Si(100)-(2×1), with one H on each dimer atom, band of the O-C stretch of CH3 bonded to O (mixed with the rock of CH3 bonded to O; one mode per cell) at the reacting site after the step Si-H* + Hf(MeCp)2Me(OMe) → Si-Hf(MeCp)2(OMe)* + CH4, 1.2 nm² cell; r2SCAN+rVV10 (remark: the product may have lower forms); mean length of the stretching bonds 1.391 Å; Cartesian force constant between the bond's two atoms (along the bond) 23.0 eV/Å²; share of the named motion in the band 50 %
adsorbate-free (100) surface of Si₀.₅Ge₀.₅ with p(2×2)-ordered tilted dimers, surface Ge atom (bonded to Si and 3 Ge, and to W of the adsorbate; 1.7 Å below the adsorbate-free surface's top heavy atom) beside reacted WF6 (split into F5W (on Ge and Si) and F (on Si)), adsorbed at an areal density of 0.82/nm²; r2SCAN+rVV10 (remark: one random arrangement of the alloy; other products may be lower); bond length Ge-Si 2.43 Å; shortest bond length Ge-Ge 2.47 Å; longest bond length Ge-Ge 2.51 Å; bond length Ge-W (to the adsorbate) 2.91 Å
rearranged form of amorphous SiO2 with F, one impact of a neutral 50 eV Ar atom, incident along the normal, aimed at a point 0.1 Å from the highest Si atom, on a line that passes 0.89 Å from F 0.8 Å above the top and 0.10 Å from Si 0.4 Å below the top, slab at 0 K, depths below the host's highest atom, negative above it; r2SCAN molecular dynamics (remark: one trajectory, not a mean; a learned potential made the glass); kinetic energy of the slab (at 0.8 fs) 0.00 eV; kinetic energy of the slab (at 5 fs) 0.00 eV; kinetic energy of the slab (at 9.2 fs) 0.03 eV; kinetic energy of the slab (at 13.6 fs) 1.46 eV; kinetic energy of the slab (at 18.7 fs) 13.82 eV; kinetic energy of the slab (at 24.7 fs) 22.84 eV
amorphous GaZnO_x (Ga/Zn = 1/2), Ga atom (bonded to 4 O; 3.92 Å from the defect) at an O vacancy holding one H (charge +1; as H on metal; the missing O was bonded to 1 Ga and 2 Zn; nearest metals Ga at 1.7 Å, Zn at 1.9 Å, Zn at 3.3 Å, Zn at 3.3 Å and Ga at 3.3 Å); r²SCAN (remark: not checked against measurements; a learned potential made the glass; without the cell's charged background, about 0.2 eV higher per unit of positive charge; with the core hole its sign may differ); initial-state Ga 1s binding-energy shift (relative to its element's mean in the defect-free film) -0.26 eV; initial-state Ga 1s binding-energy shift (relative to the same atom without the defect) -0.03 eV
GaN, pair made of Sn substituting for Ga and interstitial F, global-minimum configuration found for each charge state; DD-r2SCAN (remark: not checked against measurements); relaxation volume (charge 0) 13.8 Å³; slope of the formation energy with tensile biaxial strain in the (001) plane (charge 0) -282 meV/%; slope of the formation energy with tensile strain under uniaxial stress along [100] (charge 0, minimum over orientations) -100 meV/%; slope of the formation energy with tensile strain under uniaxial stress along [100] (charge 0, maximum over orientations) -86 meV/%
BH₃* decomposition to BH₂* and H* on the (211) face of rhodium carrying 1.7 acetylacetonate groups per square nanometer, 1.78 nm² cell, acac: acetylacetonate; rev-vdW-DF2 (remark: this method missed its lab check on clean surfaces' barriers; the clean surface's cell may differ in width); energy of the transition state less that on the clean surface, both relative to the gas -0.11 eV
gas-phase reaction MoCp2 + C6H5OH → MoH(OC6H5)Cp2, second reactant: a molecular model of a phenolic hydroxyl; surface modeled: an oxidised carbon mask, or a resist; transition-state theory with Eckart tunneling on r2SCAN-D4//ωB97X-D3(BJ) (remark: not checked against measurements; needs a change of spin, so may be far slower; another path, which needs no crossing of spins, may set the rate); log10 of the rate constant in cm³ molecule⁻¹ s⁻¹ (100 °C, singlet path, high-pressure limit) -18.5; log10 of the rate constant in cm³ molecule⁻¹ s⁻¹ (200 °C, singlet path, high-pressure limit) -18.1; log10 of the rate constant in cm³ molecule⁻¹ s⁻¹ (300 °C, singlet path, high-pressure limit) -17.7; log10 of the rate constant in cm³ molecule⁻¹ s⁻¹ (400 °C, singlet path, high-pressure limit) -17.4
(112̄0) face of 4H-SiC, initially bare, after adsorbing 11.2 HCl per square nanometre, cell area 1.07 nm²; r2SCAN+rVV10 (remark: a rebuilt layer, which a real surface needn't reach; from a provisional projection); mean ICOHP of the intact back bonds to C before the modification (surface Si bonded to 1 Cl of the added atoms) -8.34 eV; mean ICOHP of the intact back bonds to C after the modification (surface Si bonded to 1 Cl of the added atoms) -7.26 eV